Simulation summary

With r2SCAN, we obtain for LaCmV2O8 (I-4m2) an effective mass of electrons of 1.20 m_0. Calculations on NaBiCo2F8 (Cmmm, No. 65) with r2SCAN+U yield a Co–F nearest-neighbor distance of 2.01 Å, a Bi–F nearest-neighbor distance of 2.25 Å and a Na–F nearest-neighbor distance of 2.26 Å. With r2SCAN+U, we obtain for K2TlCeBr6 (P21/c, No. 14) a 3p orbital population per K atom (occupied states) of 6.0, a VBM-referenced center of mass of the occupied K 3p partial DOS of -13.27 eV, a 6s orbital population per Tl atom (occupied states) of 2.0, a VBM-referenced center of mass of the occupied Tl 6s partial DOS of -4.13 eV, a 6p orbital population per Tl atom (occupied states) of 0.8 and a 5d orbital population per Ce atom (occupied states) of 1.6. With r2SCAN, we obtain for Y3Sb5O12 (I-43m, No. 217) a bulk modulus B of 72 GPa.